First-principles data

Compound, Symmetry, System, Theory, Ionization potential (IP) [eV]
Hf2 S6 Zr1, C2/m, "sheet, layer count 2", LDA, 6.5